gas-phase dissociation SnCl2(NMe3) → SnCl(NMe3) + Cl / B2GP-PLYP-D3(BJ)//ωB97X-D3(BJ) (remark: not checked against measurements) / bond dissociation energy at 0 K: 4.15 eV